compound & method & remark & result \\
\hline
the gas-phase ligand exchange ZrCl4 + SiF4 → ZrCl3F + SiClF3 & PBE0-D3(BJ)//ωB97X-D3(BJ) & not checked against measurements; part of the path wasn't followed, so the barrier may be higher & transition-state enthalpy at 298 K (relative to the separated reactants, singlet path) 66.5 kJ/mol \\
formation of RhH(O)(PF$_{3}$)$_{3}$ and N$_{2}$ from RhH(PF$_{3}$)$_{3}$ and N$_{2}$O by gas-phase O-atom transfer & PBE0-D3(BJ)//ωB97X-D3(BJ) & the same calculation in ωB97M-V missed its lab check on activation energies; a far lower saddle may exist & transition-state enthalpy at 298 K (relative to the separated reactants, triplet path, step 1 of 2) 192.0 kJ/mol \\